Relaxed structures from a DFT study of Ir on Mo's site at the ⟨100⟩ edge dislocation in Mo (Im-3m)

They can include metastable forms and reference structures, such as a clean host or a free molecule. Learned potentials proposed many of the starting structures, and made any amorphous part.

The defect in the dipole's cell (IrMo587), relaxed in PBEsol with the first 380 atoms held:
588
Lattice="33.1361 0 0 0.0801 30.9729 2.2131 0 0 8.8525" pbc="T T T"
Mo 2.434 0.115 2.214
Mo 15.677 0.063 2.215
Mo 5.752 0.269 2.214
Mo 12.323 0.321 2.215
Mo 9.05 0.395 2.215
Mo 23.997 1.814 2.214
Mo 20.755 1.873 2.214
Mo 27.247 1.895 2.215
Mo 30.522 2.029 2.214
Mo 17.471 2.063 2.214
Mo 0.67 2.172 2.214
Mo 3.99 2.324 2.214
Mo 14.122 2.3 2.215
Mo 7.349 2.524 2.214
Mo 10.694 2.629 2.215
Mo 22.416 4.029 2.215
Mo 25.617 4.036 2.215
Mo 19.206 4.133 2.215
Mo 28.83 4.128 2.214
Mo 15.973 4.303 2.215
Mo 32.056 4.253 2.214
Mo 2.166 4.386 2.214
Mo 5.458 4.538 2.214
Mo 12.685 4.525 2.216
Mo 8.857 4.796 2.215
Mo 24.039 6.228 2.215
Mo 20.884 6.273 2.215
Mo 27.196 6.273 2.215
Mo 17.724 6.394 2.215
Mo 30.359 6.372 2.214
Mo 0.39 6.494 2.215
Mo 3.573 6.622 2.215
Mo 11.289 6.626 2.218
Mo 14.548 6.554 2.215
Mo 6.757 6.777 2.215
Mo 19.416 8.543 2.215
Mo 22.511 8.459 2.215
Mo 25.614 8.457 2.215
Mo 28.721 8.528 2.214
Mo 31.82 8.642 2.214
Mo 16.344 8.687 2.215
Mo 1.76 8.773 2.214
Mo 13.34 8.846 2.216
Mo 4.787 8.926 2.214
Mo 7.712 9.121 2.216
Mo 10.466 9.086 2.216
Mo 21.018 10.728 2.215
Mo 24.078 10.677 2.214
Mo 27.144 10.715 2.214
Mo 30.202 10.817 2.214
Mo 17.98 10.856 2.215
Mo 0.104 10.951 2.214
Mo 14.979 11.032 2.215
Mo 3.113 11.105 2.214
Mo 12.019 11.245 2.215
Mo 6.087 11.284 2.215
Mo 9.059 11.44 2.216
Mo 31.664 13.139 2.214
Mo 1.531 13.295 2.214
Mo 13.554 13.409 2.215
Mo 4.524 13.46 2.214
Mo 7.526 13.598 2.215
Mo 10.556 13.59 2.215
Mo 33.128 15.487 2.214
Mo 2.993 15.645 2.214
Mo 6.005 15.781 2.215
Mo 9.036 15.83 2.215
Mo 12.066 15.757 2.214
Mo 1.456 17.835 2.215
Mo 4.477 17.969 2.215
Mo 10.555 18.044 2.214
Mo 7.514 18.054 2.215
Mo 2.918 20.157 2.215
Mo 5.977 20.26 2.215
Mo 9.043 20.297 2.214
Mo 1.3 22.333 2.214
Mo 4.4 22.446 2.214
Mo 7.506 22.517 2.214
Mo 10.61 22.515 2.213
Mo 2.761 24.602 2.214
Mo 5.925 24.702 2.214
Mo 9.081 24.747 2.214
Mo 1.064 26.721 2.214
Mo 4.29 26.847 2.214
Mo 7.504 26.938 2.214
Mo 10.705 26.945 2.214
Mo 32.45 28.802 2.214
Mo 2.599 28.945 2.214
Mo 5.874 29.08 2.214
Mo 12.366 29.101 2.214
Mo 9.124 29.161 2.214
Mo 30.687 30.859 2.214
Mo 0.778 0.038 4.427
Mo 4.091 0.192 4.427
Mo 13.983 0.196 4.428
Mo 7.407 0.346 4.428
Mo 10.68 0.395 4.428
Mo 22.375 1.824 4.427
Mo 25.617 1.842 4.427
Mo 19.115 1.961 4.427
Mo 28.881 1.958 4.428
Mo 32.161 2.1 4.427
Mo 2.322 2.247 4.427
Mo 15.801 2.174 4.428
Mo 5.661 2.414 4.427
Mo 12.339 2.514 4.428
Mo 9 2.595 4.428
Mo 24.013 4.018 4.428
Mo 20.811 4.069 4.428
Mo 27.222 4.077 4.428
Mo 17.583 4.215 4.428
Mo 30.44 4.188 4.428
Mo 0.538 4.319 4.428
Mo 14.342 4.405 4.428
Mo 3.791 4.456 4.427
Mo 7.144 4.661 4.428
Mo 10.455 4.899 4.429
Mo 22.459 6.238 4.428
Mo 25.615 6.241 4.428
Mo 19.301 6.326 4.428
Mo 28.774 6.317 4.427
Mo 31.938 6.432 4.428
Mo 16.128 6.475 4.428
Mo 1.97 6.557 4.427
Mo 12.932 6.615 4.43
Mo 5.148 6.69 4.428
Mo 8.415 6.878 4.427
Mo 24.06 8.447 4.428
Mo 20.96 8.493 4.428
Mo 27.167 8.486 4.428
Mo 17.872 8.609 4.428
Mo 30.271 8.582 4.427
Mo 0.225 8.705 4.427
Mo 3.281 8.844 4.428
Mo 14.824 8.769 4.429
Mo 11.86 8.926 4.429
Mo 6.259 9.002 4.428
Mo 9.098 9.301 4.43
Mo 22.546 10.692 4.428
Mo 25.611 10.685 4.427
Mo 19.496 10.786 4.428
Mo 28.675 10.76 4.427
Mo 16.474 10.94 4.428
Mo 31.725 10.88 4.427
Mo 1.613 11.026 4.427
Mo 13.495 11.123 4.428
Mo 4.602 11.191 4.428
Mo 7.555 11.398 4.428
Mo 10.557 11.389 4.429
Mo 30.156 13.068 4.427
Mo 0.031 13.216 4.427
Mo 15.046 13.31 4.428
Mo 3.028 13.378 4.427
Mo 6.022 13.54 4.428
Mo 12.062 13.508 4.428
Mo 9.043 13.622 4.428
Mo 31.628 15.407 4.428
Mo 1.492 15.567 4.427
Mo 4.498 15.715 4.428
Mo 13.567 15.676 4.427
Mo 7.518 15.821 4.428
Mo 10.553 15.811 4.428
Mo 33.089 17.759 4.428
Mo 2.965 17.906 4.428
Mo 5.994 18.022 4.428
Mo 12.071 18.002 4.427
Mo 9.035 18.062 4.428
Mo 1.396 20.094 4.428
Mo 4.446 20.214 4.428
Mo 7.51 20.289 4.427
Mo 10.575 20.283 4.427
Mo 2.85 22.392 4.428
Mo 5.954 22.488 4.427
Mo 9.06 22.527 4.427
Mo 1.182 24.542 4.427
Mo 4.346 24.657 4.427
Mo 7.506 24.734 4.427
Mo 10.661 24.736 4.427
Mo 32.583 26.655 4.427
Mo 2.68 26.786 4.427
Mo 5.898 26.898 4.427
Mo 12.31 26.905 4.427
Mo 9.107 26.956 4.427
Mo 0.96 28.874 4.427
Mo 4.24 29.016 4.427
Mo 14.005 29.014 4.428
Mo 7.503 29.132 4.427
Mo 10.745 29.151 4.428
Mo 29.029 30.782 4.428
Mo 32.342 30.936 4.427
Mo 2.434 0.115 6.641
Mo 15.677 0.063 6.641
Mo 5.753 0.269 6.64
Mo 12.323 0.321 6.641
Mo 9.05 0.395 6.641
Mo 23.997 1.814 6.641
Mo 20.755 1.873 6.64
Mo 27.247 1.895 6.641
Mo 30.522 2.029 6.641
Mo 17.471 2.063 6.641
Mo 0.67 2.172 6.641
Mo 3.99 2.324 6.64
Mo 14.122 2.3 6.641
Mo 7.349 2.524 6.641
Mo 10.694 2.629 6.641
Mo 22.416 4.029 6.641
Mo 25.617 4.036 6.641
Mo 19.206 4.133 6.641
Mo 28.83 4.128 6.641
Mo 15.973 4.303 6.641
Mo 32.056 4.253 6.641
Mo 2.166 4.386 6.641
Mo 5.458 4.538 6.64
Mo 12.685 4.525 6.642
Mo 8.857 4.797 6.641
Mo 24.039 6.228 6.641
Mo 20.884 6.273 6.641
Mo 27.196 6.273 6.641
Mo 17.724 6.394 6.641
Mo 30.359 6.372 6.64
Mo 0.39 6.494 6.641
Mo 3.573 6.622 6.641
Mo 11.289 6.626 6.643
Mo 14.548 6.554 6.642
Mo 6.757 6.777 6.641
Mo 19.416 8.543 6.641
Mo 22.511 8.459 6.641
Mo 25.614 8.457 6.641
Mo 28.721 8.528 6.641
Mo 31.82 8.642 6.64
Mo 16.344 8.687 6.642
Mo 1.76 8.773 6.64
Mo 13.34 8.846 6.643
Mo 4.787 8.926 6.641
Mo 7.712 9.121 6.642
Mo 10.466 9.086 6.643
Mo 21.018 10.728 6.641
Mo 24.078 10.677 6.641
Mo 27.144 10.715 6.64
Mo 30.202 10.817 6.64
Mo 17.98 10.856 6.641
Mo 0.104 10.951 6.64
Mo 14.979 11.032 6.641
Mo 3.113 11.105 6.64
Mo 12.019 11.245 6.641
Mo 6.087 11.284 6.641
Mo 9.059 11.44 6.642
Mo 31.664 13.139 6.64
Mo 1.531 13.295 6.64
Mo 13.554 13.409 6.641
Mo 4.524 13.46 6.64
Mo 7.526 13.598 6.641
Mo 10.556 13.59 6.641
Mo 33.128 15.487 6.64
Mo 2.993 15.645 6.641
Mo 6.005 15.781 6.641
Mo 9.036 15.83 6.641
Mo 12.066 15.757 6.641
Mo 1.456 17.835 6.641
Mo 4.477 17.969 6.641
Mo 10.555 18.044 6.64
Mo 7.514 18.054 6.641
Mo 2.918 20.157 6.641
Mo 5.977 20.26 6.641
Mo 9.043 20.297 6.64
Mo 1.3 22.333 6.641
Mo 4.4 22.446 6.641
Mo 7.506 22.517 6.64
Mo 10.61 22.515 6.64
Mo 2.761 24.602 6.641
Mo 5.925 24.702 6.64
Mo 9.081 24.747 6.64
Mo 1.064 26.721 6.64
Mo 4.29 26.847 6.64
Mo 7.504 26.938 6.64
Mo 10.705 26.945 6.64
Mo 32.45 28.802 6.641
Mo 2.599 28.945 6.64
Mo 5.874 29.08 6.64
Mo 12.366 29.101 6.641
Mo 9.124 29.161 6.64
Mo 30.687 30.859 6.641
Mo 0.778 0.038 8.854
Mo 4.091 0.192 8.854
Mo 13.983 0.196 8.854
Mo 7.407 0.346 8.854
Mo 10.68 0.395 8.855
Mo 22.375 1.824 8.854
Mo 25.617 1.842 8.854
Mo 19.115 1.961 8.854
Mo 28.881 1.958 8.855
Mo 32.161 2.1 8.854
Mo 2.322 2.247 8.854
Mo 15.801 2.174 8.855
Mo 5.661 2.414 8.854
Mo 12.339 2.514 8.855
Mo 9 2.595 8.855
Mo 24.013 4.018 8.855
Mo 20.811 4.069 8.854
Mo 27.222 4.077 8.854
Mo 17.583 4.215 8.854
Mo 30.44 4.188 8.854
Mo 0.538 4.319 8.854
Mo 14.341 4.405 8.855
Mo 3.791 4.456 8.854
Mo 7.144 4.661 8.855
Mo 10.456 4.897 8.856
Mo 22.459 6.238 8.855
Mo 25.615 6.241 8.855
Mo 19.301 6.326 8.855
Mo 28.774 6.317 8.854
Mo 31.938 6.432 8.855
Mo 16.128 6.475 8.855
Mo 1.97 6.557 8.854
Mo 12.932 6.615 8.857
Mo 5.148 6.69 8.855
Mo 8.415 6.878 8.854
Mo 24.06 8.447 8.855
Mo 20.96 8.493 8.855
Mo 27.167 8.486 8.854
Mo 17.872 8.609 8.855
Mo 30.271 8.582 8.854
Mo 0.225 8.705 8.854
Mo 3.281 8.844 8.854
Mo 14.824 8.769 8.856
Mo 11.86 8.926 8.856
Mo 6.259 9.002 8.855
Mo 9.098 9.301 8.856
Mo 22.546 10.692 8.854
Mo 25.611 10.685 8.854
Mo 19.496 10.786 8.855
Mo 28.675 10.76 8.854
Mo 16.474 10.94 8.855
Mo 31.725 10.88 8.854
Mo 1.613 11.026 8.854
Mo 13.495 11.123 8.855
Mo 4.602 11.192 8.854
Mo 7.555 11.398 8.854
Mo 10.557 11.389 8.855
Mo 30.156 13.068 8.854
Mo 0.031 13.216 8.854
Mo 15.046 13.31 8.855
Mo 3.028 13.378 8.854
Mo 6.022 13.54 8.855
Mo 12.062 13.508 8.855
Mo 9.043 13.622 8.855
Mo 31.628 15.407 8.854
Mo 1.492 15.567 8.854
Mo 4.498 15.715 8.855
Mo 13.567 15.676 8.854
Mo 7.518 15.821 8.855
Mo 10.553 15.811 8.854
Mo 33.089 17.759 8.855
Mo 2.965 17.906 8.854
Mo 5.994 18.022 8.855
Mo 12.071 18.002 8.854
Mo 9.035 18.062 8.854
Mo 1.396 20.094 8.855
Mo 4.446 20.214 8.854
Mo 7.51 20.289 8.854
Mo 10.575 20.283 8.854
Mo 2.85 22.392 8.854
Mo 5.954 22.488 8.854
Mo 9.06 22.527 8.854
Mo 1.182 24.542 8.854
Mo 4.346 24.657 8.854
Mo 7.506 24.734 8.854
Mo 10.661 24.736 8.853
Mo 32.583 26.655 8.854
Mo 2.68 26.786 8.854
Mo 5.898 26.898 8.854
Mo 12.31 26.905 8.854
Mo 9.107 26.956 8.854
Mo 0.96 28.874 8.854
Mo 4.24 29.016 8.854
Mo 14.005 29.014 8.854
Mo 7.503 29.132 8.854
Mo 10.745 29.151 8.854
Mo 29.029 30.782 8.854
Mo 32.342 30.936 8.854
Mo 22.567 12.931 2.214
Mo 25.608 12.923 2.214
Mo 19.541 13.036 2.215
Mo 28.643 13.008 2.214
Mo 16.538 13.21 2.215
Mo 24.087 15.147 2.214
Mo 21.055 15.211 2.214
Mo 27.115 15.2 2.213
Mo 30.126 15.333 2.214
Mo 18.053 15.385 2.215
Mo 15.065 15.583 2.214
Mo 22.566 17.372 2.214
Mo 25.596 17.377 2.214
Mo 19.552 17.535 2.214
Mo 28.592 17.522 2.215
Mo 31.586 17.682 2.215
Mo 16.576 17.76 2.214
Mo 13.579 17.935 2.214
Mo 24.059 19.533 2.213
Mo 21.078 19.664 2.213
Mo 27.009 19.717 2.213
Mo 18.142 19.942 2.214
Mo 29.995 19.873 2.215
Mo 33.012 20.023 2.215
Mo 15.141 20.121 2.214
Mo 12.103 20.247 2.214
Ir 22.554 21.786 2.211
Mo 25.305 21.897 2.213
Mo 19.827 22.117 2.212
Mo 28.297 22.053 2.214
Mo 31.35 22.2 2.215
Mo 16.797 22.284 2.213
Mo 13.71 22.432 2.214
Mo 26.362 24.199 2.214
Mo 21.932 24.318 2.212
Mo 29.551 24.349 2.214
Mo 18.591 24.412 2.213
Mo 32.73 24.478 2.214
Mo 15.404 24.577 2.214
Mo 12.239 24.702 2.214
Mo 24.291 26.174 2.214
Mo 20.473 26.415 2.213
Mo 27.674 26.436 2.215
Mo 30.958 26.586 2.214
Mo 17.16 26.664 2.214
Mo 13.919 26.84 2.214
Mo 22.44 28.337 2.214
Mo 25.779 28.458 2.214
Mo 19.013 28.66 2.214
Mo 29.136 28.652 2.214
Mo 15.654 28.909 2.214
Mo 20.799 30.647 2.214
Mo 24.071 30.58 2.214
Mo 27.369 30.707 2.215
Mo 17.447 30.908 2.214
Mo 24.087 12.915 4.427
Mo 21.051 12.972 4.428
Mo 27.127 12.957 4.427
Mo 18.036 13.117 4.429
Mo 22.57 15.165 4.429
Mo 25.604 15.159 4.428
Mo 19.552 15.29 4.429
Mo 28.622 15.264 4.427
Mo 16.558 15.484 4.428
Mo 24.076 17.365 4.425
Mo 27.092 17.449 4.426
Mo 21.057 17.457 4.426
Mo 30.088 17.601 4.428
Mo 18.073 17.662 4.428
Mo 15.084 17.856 4.427
Mo 22.555 19.584 4.419
Mo 25.545 19.608 4.425
Mo 19.628 19.844 4.422
Mo 28.506 19.79 4.425
Mo 31.502 19.949 4.427
Mo 16.647 20.032 4.424
Mo 13.625 20.189 4.427
Mo 23.985 21.73 4.427
Mo 26.835 21.982 4.421
Mo 29.831 22.13 4.425
Mo 18.303 22.203 4.425
Mo 32.893 22.267 4.426
Mo 15.252 22.365 4.426
Mo 12.162 22.482 4.425
Mo 27.985 24.284 4.425
Mo 20.211 24.356 4.421
Mo 31.155 24.414 4.428
Mo 16.999 24.496 4.424
Mo 13.823 24.648 4.426
Mo 22.697 26.045 4.413
Mo 26.004 26.327 4.428
Mo 29.338 26.518 4.426
Mo 18.781 26.566 4.424
Mo 15.541 26.758 4.426
Mo 20.788 28.443 4.421
Mo 24.127 28.378 4.425
Mo 27.469 28.566 4.427
Mo 30.802 28.729 4.427
Mo 17.322 28.798 4.426
Mo 22.44 30.575 4.427
Mo 25.714 30.631 4.428
Mo 19.14 30.774 4.426
Mo 21.25 22.06 4.484
Mo 24.758 24.11 4.464
Mo 22.568 12.93 6.641
Mo 25.608 12.923 6.64
Mo 19.541 13.036 6.641
Mo 28.644 13.007 6.64
Mo 16.539 13.21 6.641
Mo 21.057 15.216 6.64
Mo 24.085 15.15 6.64
Mo 27.113 15.203 6.64
Mo 30.126 15.333 6.64
Mo 18.054 15.389 6.641
Mo 15.065 15.582 6.64
Mo 22.566 17.397 6.64
Mo 25.589 17.392 6.64
Mo 28.59 17.522 6.641
Mo 19.565 17.559 6.64
Mo 31.586 17.681 6.641
Mo 16.579 17.76 6.64
Mo 13.58 17.935 6.64
Mo 24.057 19.564 6.639
Mo 21.092 19.724 6.639
Mo 27.022 19.706 6.64
Mo 18.137 19.938 6.64
Mo 30.001 19.871 6.641
Mo 33.014 20.022 6.641
Mo 15.14 20.118 6.64
Mo 12.103 20.246 6.64
Mo 22.643 21.857 6.638
Mo 25.412 21.874 6.64
Mo 19.749 22.125 6.638
Mo 28.338 22.05 6.641
Mo 31.36 22.199 6.641
Mo 16.763 22.286 6.64
Mo 13.702 22.432 6.64
Mo 26.387 24.208 6.64
Mo 21.855 24.347 6.639
Mo 29.555 24.35 6.64
Mo 18.57 24.424 6.639
Mo 32.731 24.478 6.64
Mo 15.4 24.58 6.64
Mo 12.238 24.702 6.64
Mo 24.275 26.192 6.64
Mo 20.444 26.441 6.639
Mo 27.681 26.444 6.641
Mo 30.96 26.588 6.641
Mo 17.15 26.669 6.64
Mo 13.917 26.841 6.64
Mo 22.434 28.336 6.64
Mo 25.78 28.457 6.641
Mo 19 28.67 6.64
Mo 29.139 28.653 6.641
Mo 15.653 28.909 6.641
Mo 20.8 30.644 6.64
Mo 24.07 30.578 6.64
Mo 27.369 30.707 6.641
Mo 17.446 30.909 6.64
Mo 23.984 21.73 8.849
Mo 21.248 22.061 8.792
Mo 24.758 24.11 8.819
Mo 24.087 12.915 8.853
Mo 21.051 12.972 8.853
Mo 27.127 12.957 8.853
Mo 18.036 13.117 8.853
Mo 22.57 15.165 8.851
Mo 25.604 15.159 8.852
Mo 19.552 15.29 8.852
Mo 28.622 15.264 8.853
Mo 16.558 15.483 8.853
Mo 24.077 17.365 8.855
Mo 27.092 17.448 8.854
Mo 21.057 17.457 8.853
Mo 30.088 17.601 8.855
Mo 18.073 17.661 8.853
Mo 15.084 17.856 8.853
Mo 22.556 19.584 8.86
Mo 25.545 19.608 8.855
Mo 19.629 19.843 8.857
Mo 28.506 19.79 8.856
Mo 31.502 19.949 8.855
Mo 16.647 20.032 8.856
Mo 13.625 20.189 8.853
Mo 26.835 21.982 8.858
Mo 29.831 22.13 8.855
Mo 18.303 22.204 8.853
Mo 32.893 22.267 8.856
Mo 15.252 22.365 8.853
Mo 12.162 22.482 8.855
Mo 27.985 24.284 8.855
Mo 20.21 24.356 8.855
Mo 31.155 24.414 8.854
Mo 16.999 24.496 8.856
Mo 13.823 24.648 8.853
Mo 22.697 26.045 8.867
Mo 26.004 26.327 8.853
Mo 29.338 26.518 8.855
Mo 18.781 26.566 8.855
Mo 15.541 26.758 8.855
Mo 20.787 28.443 8.859
Mo 24.127 28.378 8.855
Mo 27.469 28.566 8.856
Mo 30.802 28.729 8.855
Mo 17.322 28.798 8.854
Mo 22.44 30.575 8.853
Mo 25.714 30.631 8.853
Mo 19.14 30.774 8.855
